[PET-OMat-S (machine-learned potential)] Sn4CuAu2 (space group C2/m), (010)-plane biaxial strain: +4.5%: energy relative to the unstrained cell = 14.23 meV/atom, mean in-plane stress, positive in tension = 1.791 GPa
[r2SCAN+D3(BJ)] Bi3SbS2Te4 (space group R3m), (0001)-plane biaxial strain: -3.6%: energy relative to the unstrained cell = 22.38 meV/atom, mean in-plane stress, positive in tension = -3.310 GPa
[MS0] TiRuRhAl (space group F-43m), +2.4% biaxial strain in the (110) plane, other dimensions held: energy relative to the unstrained cell = 24.35 meV/atom, mean in-plane stress, positive in tension = 11.58 GPa
[CHGNet 0.3.0 (machine-learned potential)] HfPdAg (space group I4mm), +0.5% uniaxial strain along [110]: energy relative to the unstrained cell = 0.133 meV/atom, uniaxial stress, positive in tension = 0.459 GPa
[SevenNet-0 (machine-learned potential)] Co7RuTa4 (space group P2/m), (001)-plane biaxial strain: +1.2%: energy relative to the unstrained cell = 2.136 meV/atom, mean in-plane stress, positive in tension = 2.141 GPa
[rVV10] C4H20Cl6Ir2O6 (space group P-1), (001)-plane biaxial strain: +0.8%: energy relative to the unstrained cell = 0.142 meV/atom, mean in-plane stress, positive in tension = 0.233 GPa
[DFT (PBEsol)] InAu6Sb (space group Pmm2), +3% [100] uniaxial strain: energy relative to the unstrained cell = 3.213 meV/atom, uniaxial stress, positive in tension = 2.135 GPa
[EAM (force field)] NiMo2W2 (space group P1), ε_biax = +1.5% in the (001) plane, all other strains zero: energy relative to the unstrained cell = 11.70 meV/atom, mean in-plane stress, positive in tension = 8.033 GPa
[MACE-MPA-0 (machine-learned potential)] CdZnSnO4 (space group Pmma), -3% uniaxial strain along [001], other dimensions held: energy relative to the unstrained cell = 6.912 meV/atom, uniaxial stress, positive in tension = -5.676 GPa
[MACE-MPA-0 (machine-learned potential)] FeMnGe2 (space group P4/mmm), (100)-plane biaxial strain: -2.25%: energy relative to the unstrained cell = 6.501 meV/atom, mean in-plane stress, positive in tension = -3.914 GPa
[EAM (force field)] Au4Ti (space group I4/m), +3% axial strain along [110] at fixed cross-section: energy relative to the unstrained cell = 8.055 meV/atom, uniaxial stress, positive in tension = 4.705 GPa
[DFT (PBEsol)] GaAlSc5N7 (space group R3m), (0001)-plane biaxial strain: -0.5%: energy relative to the unstrained cell = 0.933 meV/atom, mean in-plane stress, positive in tension = -2.627 GPa
[DFT (PBEsol)] Ga4CdSb4Se (space group R3m), (0001)-plane biaxial strain: +1.6%: energy relative to the unstrained cell = 4.551 meV/atom, mean in-plane stress, positive in tension = 1.669 GPa
[MACE-MPA-0 (machine-learned potential)] BaSr2Ti3O9 (space group P4/mmm), +1% biaxial strain in the (100) plane: energy relative to the unstrained cell = 2.511 meV/atom, mean in-plane stress, positive in tension = 3.143 GPa
[DFT (PBEsol)] RuTiSi (space group Pnma), -1% [010] uniaxial strain: energy relative to the unstrained cell = 0.724 meV/atom, uniaxial stress, positive in tension = -1.596 GPa
[r2SCAN+D3(BJ)] Bi3ScSb2Te9 (space group P3m1), +1% axial strain along [11-20] at fixed cross-section: energy relative to the unstrained cell = 0.708 meV/atom, uniaxial stress, positive in tension = 0.700 GPa